orthorhombic PdPtCd$_4$Mg$_2$ (No. 25) / PET-OMAD-S (machine-learned potential) / average volume per atom: 17.8 A^3/atom
rhombohedral TaSiC$_2$(11-20) (No. 160), 9.6 Å film / rev-vdW-DF2 / work function φ: 4.28 eV
triclinic Zn$_6$Se$_3$Te$_2$S (No. 1) / MACE-MPA-0 (machine-learned potential) / G$_{Hill}$: 27.25 GPa / Hill-averaged Young's modulus: 70.97 GPa / ω$_{max}$(Γ) of the simulation cell: 247.1 1/cm / energy of mixing ΔE$_{mix}$ (reference states: Zn$_2$SeTe and Zn$_2$SeS, both in space group P2): 11.79 meV/atom / Poisson's ratio (Hill): 0.302 / isotropic aggregate V$_P$: 4.144 km s⁻¹
tetragonal ordered Si$_{0.75}$Ge$_{0.25}$ (No. 115) / r2SCAN meta-GGA / bulk elastic modulus: 91 GPa
tetragonal ordered Al$_{0.5}$Ga$_{0.5}$As (No. 123) / PET-OMat-S (machine-learned potential) / Debye temperature from elastic constants: 309.0 K
rhombohedral HfSiC$_2$ (No. 160) / PET-MAD-S 1.6 (machine-learned potential) / lowest zone-center optical phonon frequency (negative if imaginary): 145.3 1/cm
tetragonal ordered Hf$_{0.5}$Zr$_{0.5}$O$_2$ (No. 119), Y$_{Zr}$, 20% Y / r2SCAN meta-GGA / net spin magnetization integrated over the cell: 1 Bohr magnetons / maximum local spin moment: 0.145 Bohr magnetons
monoclinic Cd$_2$Zn$_8$Te$_5$SSe$_4$ (No. 6) / DFT-LDA / theoretical density: 5.735 g/cc / average nearest-neighbor distance: 2.464 Å / lattice parameter a: 7.147 Å / cell length b: 4.142 Å / c-axis lattice parameter: 17.12 Å / angle β between the conventional lattice vectors a and c: 97.99 deg